When Ga2Mo4O9 (space group P-3c1) is calculated with derived from the RPA on the spins' coupling (on r²SCAN+U's orbitals), the RPA energy of the ferromagnetic state relative to the most stable antiparallel order is 475 meV per magnetic atom.

When Mg5Se3S2 (space group C2/m) is calculated with r²SCAN+rVV10, the atomic volume is 19 A^3/atom.

When a (100)-oriented surface of Cs4InSn2Bi (space group C2/c) is calculated with DFT (r2SCAN), the E_surf is 0.2 J/m².

We ran DFT (r2SCAN) on Lu2O3 (space group Pnma) and found that its E_form is -3.8 eV per atom. As measured, Lu2O3 (Ia-3) has a formation enthalpy of -1878.2 kJ/mol, or -3.8932 eV/atom (298.15 K).

We ran DFT (r2SCAN) on a (114)-oriented surface of BaFe2Ge2 (space group I4/mmm) and found that its vacuum work function is 3.0 eV.

We ran a learned potential, on a structure that the potential relaxed and DFT didn't on Sc2FeRh4SiB2 (space group P4/mbm) and found that its volume after relaxation with a machine-learning interatomic potential instead of DFT is 12.24 A^3/atom, its formation energy from a machine-learning potential on its own relaxed structure without DFT relaxation is -0.883 eV per atom and its energy relative to competing phases from a machine-learning potential, on a geometry optimized with the potential but not with DFT is -21 meV per atom.

When ScInO3 (space group C2/m) is calculated with DFT (r2SCAN), the calculated lowest direct bandgap is 3.65 eV.

When LiNiN (space group Pmc2_1) (double counting: fixed, bands: pbesol, kelvin: 600) is calculated with PBEsol+DMFT at 600 K with a fixed double counting, the smaller of the magnetic-ion shares of the valence and conduction band edge states in DMFT, taken as 0 when no gap exists or a wide band sets it is 0.00 %.

When Zr7N (space group P6_3/m) (non-spin-polarized) is calculated with DFT (r2SCAN), the atomic volume is 21 A^3/atom.

We ran r²SCAN+U on TlFeO3 (space group R3c) and found that its B0 is 161 GPa.

When VCo3Pd2 (space group C2/m) is calculated with DFT (r2SCAN), the B0 is 182 GPa.

We ran r²SCAN+rVV10 on Co4Pd (space group R-3m) and found that its E_form is 0.1 eV per atom.

When ScIrZnGa (space group Pmn21) is calculated with DFT (r2SCAN), the E_form is -0.7 eV per atom.

When La13CoPdBi10Te3 (space group R3) is calculated with DFT (r2SCAN), the atomic volume is 34 A^3/atom.

We ran DFT (r2SCAN) on Mn2Ni2SbTe (space group F-43m) and found that its net magnetic moment μ is 1.5 μB/atom.

We ran r²SCAN+rVV10 on AgAsSe3 (space group Pca21) and found that its calculated band-gap energy is 0.8 eV.